Q: What does LDA give for La,Sc-codoped polar orthorhombic (Pca2_1) ZrO<sub>2</sub> with La on 6.25% and Sc on 6.25% of the cation sites and compensating vacancies on 3.12% of the O sites (stress-free, one quasi-random Zr28La2Sc2O62 cell, uniform polarization reversal with oxygen crossing the cation planes, through Pbcm) (remark: not checked against measurements; a more distorted form of the stress-free polar phase is lower)?
A: The switching barrier is 125.1 meV per formula unit, the energy of the reversed state relative to the start, with the dopants left in place is -9.4 meV per formula unit and the spontaneous polarization (half the charge switched along c) is 69.2 μC/cm².

Q: What does HSE06 ΔSCF on r²SCAN geometries give for an O atom (neighbours Ga at 1.82 Å (which has 4 O), Ga at 1.88 Å (4 O), In at 2.23 Å (6 O); 1.76 Å from the defect) at an O vacancy (charge +2; the missing O was bonded to 1 In and 2 Ga; nearest metals Ga at 1.9 Å, Ga at 2.3 Å, In at 2.5 Å, In at 3.0 Å and Ga at 3.2 Å) in amorphous In-Ga-Zn-O (In:Ga:Zn = 2:3:1) (remark: not checked against measurements; a learned potential made the glass; without the cell's charged background, about 0.2 eV higher per unit of positive charge)?
A: The core-level O 1s binding-energy shift (relative to its element's mean in the defect-free film) is 0.91 eV.